Simulation summary

DFT-r2SCAN predicts that Ca5 Zn3 (space group P4/mmm, tetragonal) has an average atomic basin volume of calcium from Bader analysis of 18.9 Å^3 and an average atomic basin volume of zinc from Bader analysis of 45.3 Å^3. DFT-r2SCAN gives Nd1 Ni1 Sb2 (space group P4/nmm, tetragonal) an average atomic basin volume of neodymium from Bader analysis of 20.5 Å^3, an average atomic basin volume of nickel from Bader analysis of 14.5 Å^3 and an average atomic basin volume of antimony from Bader analysis of 29.7 Å^3. DFT-r2SCAN gives Sc<sub>2</sub>S<sub>3</sub> (scandium sesquisulfide) (space group Fddd, orthorhombic) an average atomic basin volume of scandium from Bader analysis of 10.0 Å^3 and an average atomic basin volume of sulfur from Bader analysis of 28.9 Å^3. DFT-r2SCAN gives Al1 B2 Co5 Zn2 (space group P4/mbm, tetragonal) an average atomic basin volume of cobalt from Bader analysis of 12.1 Å^3, an average atomic basin volume of zinc from Bader analysis of 10.5 Å^3, an average atomic basin volume of aluminum from Bader analysis of 5.2 Å^3 and an average atomic basin volume of boron from Bader analysis of 7.0 Å^3. DFT-r2SCAN gives K1 S4 Sc1 Si1 (space group P2<sub>1</sub>, monoclinic) an average atomic basin volume of potassium from Bader analysis of 22.0 Å^3, an average atomic basin volume of scandium from Bader analysis of 10.7 Å^3, an average atomic basin volume of silicon from Bader analysis of 5.2 Å^3 and an average atomic basin volume of sulfur from Bader analysis of 31.3 Å^3. DFT-r2SCAN predicts that Mg1 Ru4 Sn3 (space group I4/mmm, tetragonal) has an average atomic basin volume of magnesium from Bader analysis of 5.1 Å^3, an average atomic basin volume of ruthenium from Bader analysis of 18.9 Å^3 and an average atomic basin volume of tin from Bader analysis of 15.6 Å^3. r²SCAN+rVV10 predicts that CuC<sub>3</sub>H<sub>6</sub>S<sub>3</sub>I (space group P-1, triclinic) has an average atomic basin volume of copper from Bader analysis of 14.6 Å^3, an average atomic basin volume of carbon from Bader analysis of 10.6 Å^3, an average atomic basin volume of hydrogen from Bader analysis of 6.3 Å^3, an average atomic basin volume of sulfur from Bader analysis of 25.6 Å^3 and an average atomic basin volume of iodine from Bader analysis of 41.6 Å^3. DFT-r2SCAN gives Mg1 Pd1 Si2 (space group P2<sub>1</sub>/m, monoclinic) an average atomic basin volume of magnesium from Bader analysis of 6.3 Å^3, an average atomic basin volume of palladium from Bader analysis of 22.9 Å^3 and an average atomic basin volume of silicon from Bader analysis of 18.3 Å^3. DFT-r2SCAN gives Au8 Cr1 (space group I4/mmm, tetragonal) an average atomic basin volume of chromium from Bader analysis of 11.2 Å^3 and an average atomic basin volume of gold from Bader analysis of 18.1 Å^3. DFT-r2SCAN gives Ba5 Ga5 Sn1 (space group P-6m2, hexagonal) an average atomic basin volume of barium from Bader analysis of 30.6 Å^3, an average atomic basin volume of gallium from Bader analysis of 26.4 Å^3 and an average atomic basin volume of tin from Bader analysis of 60.1 Å^3. DFT-r2SCAN gives Ga1 Mo4 Se4 Te4 (space group F-43m, cubic) an average atomic basin volume of gallium from Bader analysis of 17.1 Å^3, an average atomic basin volume of molybdenum from Bader analysis of 15.0 Å^3, an average atomic basin volume of tellurium from Bader analysis of 31.1 Å^3 and an average atomic basin volume of selenium from Bader analysis of 26.9 Å^3. r²SCAN+rVV10 predicts that O2 Pt1 Rb5 Se1 (space group P4/mmm, tetragonal) has an average atomic basin volume of rubidium from Bader analysis of 28.6 Å^3, an average atomic basin volume of platinum from Bader analysis of 39.9 Å^3, an average atomic basin volume of oxygen from Bader analysis of 15.2 Å^3 and an average atomic basin volume of selenium from Bader analysis of 53.6 Å^3. DFT-r2SCAN predicts that Pt1 Sr1 (space group P6<sub>3</sub>/mmc, hexagonal) has an average atomic basin volume of strontium from Bader analysis of 20.2 Å^3 and an average atomic basin volume of platinum from Bader analysis of 34.9 Å^3. DFT-r2SCAN gives AgAuF4 (space group I4/mcm) an average atomic basin volume of silver from Bader analysis of 17.9 Å^3, an average atomic basin volume of gold from Bader analysis of 17.4 Å^3 and an average atomic basin volume of fluorine from Bader analysis of 13.1 Å^3. DFT-r2SCAN predicts that Au7 In2 Sb2 Sn1 (space group C2/m, monoclinic) has an average atomic basin volume of gold from Bader analysis of 22.6 Å^3, an average atomic basin volume of indium from Bader analysis of 22.7 Å^3, an average atomic basin volume of tin from Bader analysis of 17.8 Å^3 and an average atomic basin volume of antimony from Bader analysis of 26.3 Å^3. r²SCAN+U gives As1 Mn2 O6 (space group P4<sub>2</sub>/mnm, tetragonal) an average atomic basin volume of manganese from Bader analysis of 7.1 Å^3, an average atomic basin volume of arsenic from Bader analysis of 6.1 Å^3 and an average atomic basin volume of oxygen from Bader analysis of 11.1 Å^3. r²SCAN+rVV10 predicts that C<sub>11</sub>H<sub>15</sub>N<sub>5</sub>O<sub>3</sub>S (space group P2<sub>1</sub>, monoclinic) has an average atomic basin volume of carbon from Bader analysis of 7.4 Å^3, an average atomic basin volume of hydrogen from Bader analysis of 5.4 Å^3, an average atomic basin volume of oxygen from Bader analysis of 15.0 Å^3, an average atomic basin volume of nitrogen from Bader analysis of 13.9 Å^3 and an average atomic basin volume of sulfur from Bader analysis of 27.7 Å^3. r²SCAN+rVV10 gives C<sub>18</sub>H<sub>14</sub>FNO<sub>4</sub> (space group P2<sub>1</sub>, monoclinic) an average atomic basin volume of carbon from Bader analysis of 9.1 Å^3, an average atomic basin volume of hydrogen from Bader analysis of 6.2 Å^3, an average atomic basin volume of oxygen from Bader analysis of 15.9 Å^3, an average atomic basin volume of nitrogen from Bader analysis of 10.7 Å^3 and an average atomic basin volume of fluorine from Bader analysis of 15.7 Å^3. r²SCAN+rVV10 gives C<sub>14</sub>H<sub>12</sub>F<sub>2</sub>MgO<sub>6</sub> (space group P2<sub>1</sub>/c, monoclinic) an average atomic basin volume of magnesium from Bader analysis of 4.6 Å^3, an average atomic basin volume of hydrogen from Bader analysis of 5.2 Å^3, an average atomic basin volume of carbon from Bader analysis of 9.8 Å^3, an average atomic basin volume of oxygen from Bader analysis of 15.9 Å^3 and an average atomic basin volume of fluorine from Bader analysis of 16.5 Å^3. r²SCAN+rVV10 predicts that Ag5 Br6 (space group C2/m, monoclinic) has an average atomic basin volume of silver from Bader analysis of 18.9 Å^3 and an average atomic basin volume of bromine from Bader analysis of 29.2 Å^3. r²SCAN+U gives B4 Bi1 Mn3 O12 (space group C2, monoclinic) an average atomic basin volume of bismuth from Bader analysis of 17.0 Å^3, an average atomic basin volume of manganese from Bader analysis of 8.0 Å^3, an average atomic basin volume of boron from Bader analysis of 1.5 Å^3 and an average atomic basin volume of oxygen from Bader analysis of 13.2 Å^3. DFT-r2SCAN gives MgCrRh6 (space group P4/mmm) an average atomic basin volume of magnesium from Bader analysis of 4.9 Å^3, an average atomic basin volume of chromium from Bader analysis of 9.4 Å^3 and an average atomic basin volume of rhodium from Bader analysis of 16.1 Å^3. DFT-r2SCAN predicts that Mg1 Y3 Zn4 (space group R-3m, rhombohedral) has an average atomic basin volume of yttrium from Bader analysis of 17.2 Å^3, an average atomic basin volume of magnesium from Bader analysis of 7.6 Å^3 and an average atomic basin volume of zinc from Bader analysis of 27.9 Å^3. r²SCAN+rVV10 gives Mn1 Sb2 Se6 Tl2 (space group C2/m, monoclinic) an average atomic basin volume of thallium from Bader analysis of 29.5 Å^3, an average atomic basin volume of manganese from Bader analysis of 11.5 Å^3, an average atomic basin volume of antimony from Bader analysis of 21.0 Å^3 and an average atomic basin volume of selenium from Bader analysis of 30.9 Å^3.